HfGeSi2O8 (space group Pm) / HSE06@PBE / computed band gap: 3.86 eV